First-principles data

tetragonal BaAl4 (space group I4/mmm) (ion: Al, by: vacancy, directions: 1) was studied in r2SCAN (on a learned potential's structures, which DFT didn't relax again where its forces were small, with any size correction from that potential's own relaxations), where its migration energy for vacancy-mediated Al diffusion along the most favorable pathway equals 0.52 eV.